| Compound | Symmetry | Case | Theory | Remark | γ_surf [J/m2] |
|---|---|---|---|---|---|
| (30-31) hexagonal Cu6SiZn surface | P-6m2, hexagonal | - | r²SCAN | - | 1.45 |
| (100) orthorhombic MoO3Y surface | Pnma, orthorhombic | - | r²SCAN+U | - | 1.65 |
| (112) tetragonal NiTi2 surface | I4/mmm, tetragonal | non-spin-polarized | r²SCAN | - | 2.25 |
| MgHgZn2Te4 | I-42m | (110) surface | r²SCAN+rVV10 | - | 0.39 |
| (11-20) trigonal AlCo3Mn2 surface | P-3m1, trigonal | - | r²SCAN | - | 2.35 |
| (101) tetragonal InKSe2 surface | I-42d, tetragonal | - | r²SCAN | - | 0.34 |
| (110) cubic ordered InAs0.875P0.125 surface | F-43m, cubic | - | r²SCAN | - | 0.59 |
| (110) tetragonal BeO4Se surface | I-4, tetragonal | - | r²SCAN | may be polar | 0.92 |
| (210) orthorhombic LiPrSb surface | Pnma, orthorhombic | - | r²SCAN | - | 0.79 |
| (100) triclinic MgMo3S4 surface | P1, triclinic | - | r²SCAN | - | 0.57 |
| (101) orthorhombic AlCoGe surface | Pnma, orthorhombic | - | r²SCAN | - | 1.20 |
| (001) monoclinic ordered LiTe0.5S1.5 surface | P21/c, monoclinic | - | r²SCAN | - | 0.23 |
| (211) cubic BNi6Sc2 surface | Fm-3m, cubic | - | r²SCAN | - | 2.04 |
| (0001) hexagonal O2SSc2 surface | P63/mmc, hexagonal | - | r²SCAN+rVV10 | - | 1.16 |
| (110) tetragonal Co3Fe13 surface | P4/mmm, tetragonal | - | r²SCAN | - | 2.62 |
| (001) triclinic C18H5BO2NSClF10 surface | P-1, triclinic | - | r²SCAN+rVV10 | - | 0.13 |
| (010) monoclinic Al2O4Sr surface | - | - | r²SCAN | - | 1.48 |
| (001) monoclinic Al9Fe3Y surface | C2/m, monoclinic | - | r²SCAN | - | 1.58 |
| (131) orthorhombic HfPt2Si surface | Cmcm, orthorhombic | - | r²SCAN | - | 1.87 |
| (211) half-Heusler LiNZn surface | - | - | r²SCAN | - | 1.41 |
| (10-14) rhombohedral Co5MgTi4 surface | R-3m, rhombohedral | - | GGA-PBEsol | - | 2.23 |
| (0001) hexagonal BO3SbSr3 surface | P63/mmc, hexagonal | - | r²SCAN | may be polar | 0.90 |
| (111) cubic GeIn4S4 surface | Pa-3, cubic | - | r²SCAN | may be polar | 0.65 |
| (310) tetragonal Co2FeMn surface | P4/mmm, tetragonal | - | r²SCAN | - | 2.72 |
| V5Te4 | C2/m | (40-1) surface | r²SCAN | - | 0.35 |
| (101) triclinic Cs2GeLi2O4 surface | P-1, triclinic | - | r²SCAN | - | 0.31 |
| (310) orthorhombic Cu2S3Si surface | Cmc21, orthorhombic | - | r²SCAN+rVV10 | - | 0.58 |
| (30-1) monoclinic ordered CdSiSb0.5P1.5 surface | C2, monoclinic | - | r²SCAN | - | 0.67 |
| (111) tetragonal AsCu3O4 surface | I-42m, tetragonal | - | r²SCAN | perhaps lowered by a distortion | 0.07 |
| C18S2F10 | P-1 | (100) surface | r²SCAN+D4 | - | 0.12 |
| Ti2VO4 | Fdd2 | (010) surface | r²SCAN | - | 1.36 |
| (110) tetragonal Co4Ge6Sc surface | I-42m, tetragonal | non-spin-polarized | r²SCAN | - | 1.32 |